When [La(HSO4)(H2O)7]2+ in water (square antiprismatic, singlet, ligand bound by 1 sulfuryl O, protonated at sulfuryl O; ligand, in any protonation state: sulfate) is calculated with B3LYP-D4/C-PCM with 12 explicit outer waters, the mean bond length from La to the ligand's sulfuryl O is 2.611 Å, the mean bond length from La to water is 2.634 Å, the number of hydrogen bonds donated to the outer waters is 11 and the number of hydrogen bonds accepted from the outer waters is 4.